Computed values

We ran r2SCAN+rVV10 on the reaction S-S + H2O → S-OH + H-S of one molecule with one S-S bond in a-GeS₂ (at one 2.02 Å bond picked as typical, with the attacked S bonded to 1 S and 1 Ge, and the leaving S to 1 S and 1 Ge at an angle of 105° to the bond, with the molecule beside it, before it reacts) (remark: a learned potential made the glass) and found that its distance of the leaving S from the S under attack is 2.02 Å, its distance from the molecule-derived O to the attacked S site is 4.57 Å, its O–H distance (O from the molecule, H the transferred atom) is 0.97 Å and its distance d(S–H) between the leaving and transferred atoms is 4.69 Å.